Calculated properties

We ran hybrid DFT (HSE06) on a Ga dangling bond back-bonded to three As atoms near the HfO2/GaAs(110) interface (1.0 Å into the GaAs from interface 1, the upper (110) face of GaAs against HfO2, total charge +1, reaction: Ga-H + H on an anion → bare Ga + H2) (remark: one path at one site in one model; the reactants have a lower arrangement; not checked against measurements) and found that its ETS − EIS is 0.55 eV and its energy change of the reaction (products minus reactants) is 0.20 eV. We ran DFT (r2SCAN) on an As dangling bond (backed by two Ga and one In) near the interface of Al2O3 on In0.5Ga0.5As(110) (1.1 Å into the In0.5Ga0.5As from interface 2, the lower (110) face of In0.5Ga0.5As against Al2O3, total charge 0, reaction: As-H → bare As + H in a nearby bond) (remark: one path at one site in one model; not checked against measurements) and found that its ETS − EIS is 0.83 eV. We ran hybrid DFT (HSE06) on near-interface V_O, SiO2 on the polar faces of GaN (6.1 Å into the amorphous SiO2 from interface 1, the Ga face, (0001), of GaN against SiO2, total charge 0, reaction: Si-Si + a free H atom → Si• + H-Si, or a bridge of H) (remark: one path at one site in one model; the start is hardly a minimum; not checked against measurements) and found that its ETS − EIS is 0.01 eV and its energy change of the reaction (products minus reactants) is -2.02 eV. We ran hybrid DFT (HSE06) on an O vacancy near the interface of nitrided SiO2 on the polar faces of 4H-SiC (2.1 Å into the amorphous SiO2 from interface 1, the Si face, (0001), of 4H-SiC against nitrided SiO2, total charge +1, reaction: Si-H-Si → Si-Si + H on a nearby anion) (remark: one path at one site in one model; not checked against measurements) and found that its ETS − EIS is 2.63 eV, its ETS − EFS is 1.26 eV and its energy change of the reaction (products minus reactants) is 1.37 eV. We ran DFT (r2SCAN) on a Si dangling bond (backed by three Si, a centre of the Pb family) near the interface of SiO2 on Si(001) (0.9 Å into the Si from interface 1, total charge 0, reaction: Si-Cl + H2O → Si-OH + HCl) (remark: one path at one site in one model; not checked against measurements) and found that its ETS − EIS is 1.54 eV. When a Si dangling bond (backed by two Si and one Ge, a centre of the Pb family) near the interface of SiO2 on Si0.5Ge0.5(001) strained to Si (0.9 Å into the Si0.5Ge0.5 from interface 1, total charge 0, reaction: Si-Cl + H2O → Si-OH + HCl) is calculated with DFT (r2SCAN) (remark: one path at one site in one model; not checked against measurements), the ETS − EIS is 0.67 eV, the ETS − EFS is 0.21 eV and the energy change of the reaction (products minus reactants) is 0.46 eV. We ran DFT (r2SCAN) on near-interface trivalent germanium (two Ge back bonds, one O back bond), GeO2 on Ge(001) (0.9 Å into the Ge from interface 1, total charge 0, reaction: Ge• + NH3 → Ge-NH2 + H) (remark: one path at one site in one model; the bonds that change differ from those named; the released atom ends up bonded, not free; not checked against measurements) and found that its ETS − EIS is 1.60 eV, its ETS − EFS is 0.17 eV and its energy change of the reaction (products minus reactants) is 1.42 eV. We ran HISS on an N vacancy near the heterointerface of Al0.5Ga0.5N grown pseudomorphically on GaN(0001) (1.6 Å into the GaN from interface 1, the Ga face, (0001), of GaN against Al0.5Ga0.5N, total charge +2, reaction: H in the N vacancy → the vacancy + H on a nearby anion) (remark: one path at one site in one model; not checked against measurements) and found that its ETS − EIS is 2.61 eV, its ETS − EFS is 1.09 eV and its energy change of the reaction (products minus reactants) is 1.52 eV. We ran hybrid DFT (HSE06) on a Ge dangling bond (backed by two Ge and one O) near the interface of HfO2 on Ge(001) (0.4 Å into the Ge from interface 2, the lower (001) face of Ge against HfO2, total charge 0, reaction: Ge-H + H′2 → Ge-H′ + HH′) (remark: one path at one site in one model; an end point may not be fully relaxed; more than one step, with one saddle converged; the path dips below its start; not checked against measurements) and found that its ETS − EIS is 0.54 eV. When near-interface V_O, SiO2 on the polar faces of Al0.25Ga0.75N (3.0 Å into the amorphous SiO2 from interface 1, the metal face, (0001), of Al0.25Ga0.75N against SiO2, total charge 0, reaction: Si-Si + H2O → Si-OH + H-Si) is calculated with r²SCAN+rVV10 (remark: one path at one site in one model; may include a change elsewhere in the stack; not checked against measurements), the ETS − EIS is 3.39 eV, the ETS − EFS is 2.77 eV and the energy change of the reaction (products minus reactants) is 0.62 eV. We ran HISS on an N dangling bond (backed by three Al) near the interface of Al2O3 on Al0.25Ga0.75N(0001) (1.1 Å into the Al0.25Ga0.75N from interface 2, the N face, (000-1), of Al0.25Ga0.75N against Al2O3, total charge 0, reaction: N-H → bare N + H on a nearby anion) (remark: one path at one site in one model; not checked against measurements) and found that its ETS − EIS is 1.79 eV, its ETS − EFS is 0.49 eV and its energy change of the reaction (products minus reactants) is 1.30 eV. When a near-interface O dangling bond back-bonded to three Hf for amorphous HfO2 on monolayer MoS2 (1.4 Å into the amorphous HfO2 from interface 2, total charge 0, reaction: O-H + H′2 → O-H′ + HH′) is calculated with r²SCAN+rVV10 (remark: one path at one site in one model; more than one step, with one saddle converged; not checked against measurements), the ETS − EIS is 0.99 eV and the ETS − EFS is 0.99 eV. We ran hybrid DFT (HSE06) on an O vacancy near the interface of HfO2/SiO2 on Si0.75Ge0.25(001) strained to Si (2.6 Å into the amorphous SiO2 from interface 1, the upper (001) face of Si0.75Ge0.25 against SiO2, total charge 0, reaction: among the atoms of Si-Si + H2O, a step that breaks Si-H and O-H and forms Si-H and O-H) (remark: one path at one site in one model; a more direct path may be much lower; not checked against measurements) and found that its ETS − EIS is 2.99 eV and its ETS − EFS is 2.99 eV. We ran HISS on near-interfacial nitrogen vacancy in the Al2SiO5/GaN(0001) system (4.1 Å into the GaN from interface 1, the Ga face, (0001), of GaN against Al2SiO5, total charge +2, reaction: H in the N vacancy → the vacancy + H on a nearby anion) (remark: one path at one site in one model; not checked against measurements) and found that its ETS − EIS is 2.53 eV, its ETS − EFS is 1.62 eV and its energy change of the reaction (products minus reactants) is 0.91 eV. When a near-interface Si dangling bond backed by three Si, HfSiO4 on Si(001) (0.5 Å into the Si from interface 2, the lower (001) face of Si against HfSiO4, total charge 0, reaction: Si-F + H2O → Si-OH + HF) is calculated with hybrid DFT (HSE06) (remark: one path at one site in one model; an end point may not be fully relaxed; not checked against measurements), the ETS − EIS is 0.57 eV, the ETS − EFS is 0.64 eV and the energy change of the reaction (products minus reactants) is -0.07 eV. We ran HISS on a •N≡Ga2Al center near the Si3N4 interface with polar Al0.25Ga0.75N surfaces (0.8 Å into the Al0.25Ga0.75N from interface 2, the N face, (000-1), of Al0.25Ga0.75N against Si3N4, total charge 0, reaction: N-H + H′2 → N-H′ + HH′) (remark: one path at one site in one model; more than one step, with one saddle converged; not checked against measurements) and found that its ETS − EIS is 2.19 eV and its ETS − EFS is 2.19 eV. When a Si dangling bond back-bonded to three N atoms near the Si3N4/GaN(1-100) interface (4.5 Å into the amorphous Si3N4 from interface 1, total charge 0, reaction: Si• + H2 → Si-H + H) is calculated with r²SCAN+rVV10 (remark: one path at one site in one model; the released atom ends up bonded, not free; not checked against measurements), the ETS − EIS is 0.44 eV.